Computed values

PdPt2Si2 [P4/mbm] / GGA-PBEsol / density of states N(E) averaged over approximately EF ± 0.4 eV: 0.175 states/eV per atom / Voigt–Reuss–Hill shear modulus: 45.29 GPa / Hill Young's modulus EH: 127.0 GPa / elastic stiffness constant C11: 271.1 GPa / elastic stiffness constant C12: 191.8 GPa / elastic stiffness constant C13: 193.4 GPa
Pt2Cu3 [P4_2/m], neutral missing Cu atom (next to 6 Cu and 6 Pt), 40-atom simulation cell / HSE06 hybrid DFT / density of states N(E) averaged over approximately EF ± 0.4 eV: 0.369 states/eV per atom
ordered SrAg2Sb0.5As1.5 [C222], P atom occupying an As lattice site (8-fold site), 1-in-9 replacement / HSE06 hybrid DFT / density of states N(E) averaged over approximately EF ± 0.4 eV: 0.200 states/eV per atom
MoNi5 [F-43m] / r2SCAN meta-GGA / density of states N(E) averaged over approximately EF ± 0.4 eV: 0.943 states/eV per atom